First-principles data

Task: estimate the r²SCAN+U result for LiMoO2 (space group R-3m).
Answer: energy above hull (E_hull) 0.0 meV/atom and density 5.51 g/cc

Task: estimate the r²SCAN+rVV10 result for RbSH (space group R3m).
Answer: 4p orbital population per Rb atom (occupied states) 6.0, VBM-referenced center of mass of the occupied Rb 4p partial DOS -9.78 eV, 1s orbital population per H atom (occupied states) 0.6, VBM-referenced center of mass of the occupied H 1s partial DOS -5.37 eV, 3p orbital population per S atom (occupied states) 5.0 and VBM-referenced center of mass of the occupied S 3p partial DOS -1.16 eV

Task: estimate the r²SCAN+rVV10 result for Tl2Te3 (space group C2/c).
Answer: hole effective mass along a direction 3° from [10−1] 0.18 m₀, hole effective mass at 23° from the normal to the ab plane 0.80 m₀ and b-axis hole effective mass 0.81 m₀

Q: What does DFT-r2SCAN give for MgPd3In3 (space group R-3m)?
A: The ρλ along the worst axis is 10.2 ×10⁻¹⁶ Ω m².

Q: What does DFT-r2SCAN give for Zr3FeIr2ZnAl2 (space group Amm2)?
A: The calculated VBM–CBM gap is 0.0 eV.

Q: What does DFT-r2SCAN give for Sc4NiAl3 (space group P4/mmm)?
A: The interband part of Im ε(ω) at a photon energy of 3 eV is 15 and the interband part of Im ε(ω) at a photon energy of 5 eV is 6.5.

Task: estimate the r²SCAN+rVV10 result for RbThS2F (space group P21/m).
Answer: ⟨q_Bader⟩(Rb) 0.86 e, ⟨q_Bader⟩(Th) 2.49 e, ⟨q_Bader⟩(S) -1.28 e and ⟨q_Bader⟩(F) -0.79 e

Q: What does DFT-r2SCAN give for Sr2Bi2O5 (space group P21/m)?
A: The energy separation between the two highest valence bands is 0.07 eV.

Q: What does DFT-r2SCAN give for La2Pd2In3 (space group C2/m)?
A: The Re(ε) at 633 nm is -6.9 and the imaginary dielectric function ε_2(633 nm) is 19.

Task: estimate the DFT-r2SCAN result for ZnGaON (space group P3m1).
Answer: 3d orbital population per Zn atom (occupied states) 9.9, VBM-referenced center of mass of the occupied Zn 3d partial DOS -5.93 eV, 4s orbital population per Ga atom (occupied states) 0.7, VBM-referenced center of mass of the occupied Ga 4s partial DOS -7.85 eV, 4p orbital population per Ga atom (occupied states) 0.9 and VBM-referenced center of mass of the occupied Ga 4p partial DOS -4.92 eV

Task: estimate the r²SCAN+U result for AgCoAsO4 (space group I-4).
Answer: m_e* 0.38 m₀

Task: estimate the DFT-r2SCAN result for La2HfVN5 (space group Cmc21).
Answer: energy above hull (E_hull) 23 meV/atom, energy of cohesion 6.36 eV/atom, density 7.42 g/cc and formation enthalpy with spin-orbit coupling -1.603 eV/atom